Simulation summary

We ran DFT-HSE06 on K₂SnBr₆ (I4/m) (remark: doubtful) and found that its direction-averaged hole mass m_h (harmonic mean) is 1.674 m_0.
We ran DFT-PBEsol on Mg₂Gd₃Cd (Cmmm) and found that its net magnetization is 3.79 μB/atom.
We ran HSEsol on C₄H₂N₂O₄ (P2₁/c) (under 4.5 GPa pressure) and found that its theoretical smallest direct gap is 3.564 eV.
We ran DFT-HSE06 on La2Au2Cu (C2/m) and found that its ΔH_f is -0.66 eV per atom.
We ran optB88-vdW on scheelite SrWO₄ (under uniaxial strain of -3% in the [110] direction) and found that its E_strain is 4.864 meV atom⁻¹ and its uniaxial stress (+ tensile, − compressive) is -3.530 GPa.
We ran DFT-PBEsol on Ba₂MnB₂O₆ (C2/m) (AFM stacking of FM (001) layers) and found that its maximum local spin moment is 4.112 μB and its total energy relative to the ferromagnetically initialized calculation is -2.10 meV per Mn atom.
We ran HSE06+D3 on C₇H₇NO₂S₄ (P2₁/c) and found that its theoretical band gap E_g is 2.20 eV.
When Ca₂CoPt₃ (R-3m) is calculated with DFT-PBEsol (remark: not the ground state), the volume is 17.4 Å^3/atom.
We ran DFT-HSE06 on CrAlF₆ (Fm-3m) (lattice fixed to that of MoAlF₆) and found that its maximum local spin moment is 2.869 μB.
We ran DFT-PBEsol on Ta₅Nb₄ (I4/mmm) and found that its ΔH_f is 0.00 eV per atom.
When VPtS₂Te₂ (P2/m) is calculated with rev-vdW-DF2, the ΔH_f is -0.47 eV per atom.
We ran DFT-PBEsol on ZnSiN₂ (R3m) and found that its volume is 10.5 Å^3/atom.
We ran DFT-PBEsol on SrSn₂Se₃ (Immm) (under uniaxial strain of -1.2% in the [010] direction) and found that its volume is 27.4 Å^3/atom.
We ran LAK on Co₂PdGeSi₂ (P4/mmm) and found that its net magnetization is 0.28 μB/atom.
When Y2VCo2 (Immm) is calculated with DFT-r2SCAN, the ΔH_f is -0.04 eV per atom.
When MgHfCo₂ (Fm-3m) is calculated with WC, the volume is 13.9 Å^3/atom.